Computed values

crystal	space group	theory	remark	K/μ	longitudinal acoustic velocity [km/s]	transverse sound velocity [km/s]	v_m [km/s]	Debye temperature θ_D [K]	minimum phonon thermal conductivity [W m⁻¹ K⁻¹]
Ca3NiAl3Ge2	P-62m	DFT-r2SCAN	metallic, and in good metals electrons carry most of the heat	1.30	6.14	3.79	4.18	459	1.0
tetragonal Rh₅Ir₂Zn	I4/mmm	DFT-r2SCAN	metallic, and in good metals electrons carry most of the heat	1.95	5.61	3.09	3.45	427	1.1
tetragonal SrPt₂Zn₂	I4/mmm	DFT-r2SCAN	-	2.59	3.81	1.92	2.16	239	0.59
tetragonal Zr₄GaGe	P4/mcc	DFT-r2SCAN	metallic, and in good metals electrons carry most of the heat	1.51	5.67	3.36	3.72	407	0.93
Ta2CrFe3	R-3m	DFT-r2SCAN	metallic, and in good metals electrons carry most of the heat	1.95	5.28	2.91	3.25	407	1.1
tetragonal Mg₅Rh₃	I4/mmm	DFT-r2SCAN	metallic, and in good metals electrons carry most of the heat	1.92	5.41	3.00	3.34	395	1.0
orthorhombic HfZrZn₂In	Amm2	DFT-r2SCAN	metallic, and in good metals electrons carry most of the heat	1.66	4.72	2.73	3.03	340	0.81
orthorhombic Y₃Zn₃Ga	Imm2	DFT-r2SCAN	metallic, and in good metals electrons carry most of the heat	1.75	4.58	2.61	2.90	308	0.69
orthorhombic Hf₂ZnN	Cmcm	DFT-r2SCAN	metallic, and in good metals electrons carry most of the heat	1.52	5.04	2.98	3.30	399	1.0
GdOs2	P63/mmc	DFT-r2SCAN	metallic, and in good metals electrons carry most of the heat	4.34	4.14	1.74	1.97	223	0.62
trigonal SrCa₂Sc₆O₁₂	P3̄	DFT-r2SCAN	-	1.85	8.15	4.57	5.09	659	1.8
Er2Co(SO4)2(TeO3)2	P-1	r2SCAN+U	-	1.59	4.14	2.42	2.68	337	0.89
orthorhombic VW₆Mo	Cmmm	DFT-r2SCAN	metallic, and in good metals electrons carry most of the heat	2.09	5.42	2.93	3.27	390	1.0
Pd2Te3	R-3	DFT-r2SCAN	metallic, and in good metals electrons carry most of the heat	2.76	3.27	1.61	1.81	186	0.43
tetragonal Ba₅Tm₈Zn₄O₂₁	I4/m	DFT-r2SCAN	-	2.09	5.20	2.81	3.14	390	1.1
tetragonal ordered Zr₀.₅Ti₂.₅Co₂	P4/mmm	DFT-r2SCAN	metallic, and in good metals electrons carry most of the heat	1.86	6.10	3.41	3.79	462	1.2